DFT results

PBEsol predicts that the band of the O-H stretch of OH bonded to Si (2 modes per cell) at the reacting site before the step O-H* + Hf(MeCp)2Me(OMe) → O-Hf(MeCp)2(OMe)* + CH4 on α-cristobalite SiO$_2$(101) slab bearing 4.9 single silanols (≡Si-OH) per square nanometer of surface (1.6 nm² cell) (remark: not checked against measurements; rough, from few k-points) has an infrared intensity (per cell, summed over both in-plane directions) of 790 km/mol. r2SCAN+rVV10 gives the band of the rock of BH2 bonded to Si (one mode per cell) at the reacting site after the step BH3(g) → BH2* + H* (at the two atoms of one dimer (bare Si and bare Si)) on silicon (001) (clean, 2x1 reconstruction) (2.4 nm² cell) (remark: not checked against measurements; this method's intensities are noisy on Si and Ge, and weak ones by twofold or more; the product may have lower forms) an infrared intensity (per cell, field normal to the surface) of 0.0 km/mol. PBEsol gives the band of the wag of SiH2 bonded to I and N (one mode per cell) at the reacting site after the step N-H* + SiH2I2 → N-SiH2I* + HI on NH$_2$/NH-terminated β-Si$_3$N$_4$(0001) (6.0 NH$_2$ nm⁻², 6.0 NH nm⁻²) (1.5 nm² cell) (remark: not checked against measurements; the product may have lower forms) an infrared intensity (per cell, field normal to the surface) of 1.6 km/mol.